{"compound": "intermetallic Ti4NiCd4", "space_group": "I4/mmm", "method": "r²SCAN", "density [g/cm³]": 7.22, "decomposition energy ΔE_d (compound minus competing phases) [meV atom⁻¹]": 27, "atomization energy per atom [eV per atom]": 3.19, "DOS(E_F) [per eV per atom]": 0.40}